1. As dangling bond (backed by two Ga and one In) with O in place of the As near the interface of Al2O3 on In0.5Ga0.5As(110), 0.6 Å into the In<sub>0.5</sub>Ga<sub>0.5</sub>As from interface 1, its upper (110) face against Al<sub>2</sub>O<sub>3</sub>: r²SCAN (remark: one site in one model; the defect moves or rebonds away from this site; not checked against measurements) passivation reaction energy (negative if exothermic) exchanging atoms with O2 molecules and grey As (Fermi level at mid-gap of In0.5Ga0.5As) -1.41 eV